trigonal Cu<sub>2</sub>ZnGaSi<sub>2</sub>P<sub>3</sub>S<sub>3</sub> in P3<sub>1</sub>, #144 was studied in r2SCAN+rVV10, where its energy above competing phases equals 16 meV/atom and its cohesive energy equals 4.07 eV/atom.
orthorhombic beryllium phosphide in Ibam, #72 was studied in DFT-r2SCAN, where its energy above competing phases equals 21 meV/atom.
Within DFT-r2SCAN, Ta2ReAu3 in P4/nmm is found to have an energy above competing phases of 90 meV/atom and a states at Fermi level of 0.44 per eV per atom.
NaSrCaGeN3 in C2/m was studied in DFT-r2SCAN, where its energy above competing phases equals 1 meV/atom.
Within DFT-r2SCAN, OsBeSi in Fdd2 is found to have an energy above competing phases of -111 meV/atom.
orthorhombic Mg<sub>2</sub>Rh<sub>2</sub>B in Cmce, #64 was studied in DFT-r2SCAN, where its energy above competing phases equals 33 meV/atom.
As4S6 in Fd-3m was studied in r2SCAN+rVV10, where its energy above competing phases equals 102 meV/atom.
Zr3Nb2Sn3 in P63/mcm was studied in DFT-r2SCAN, where its energy above competing phases equals 4 meV/atom and its states at Fermi level equals 0.66 per eV per atom.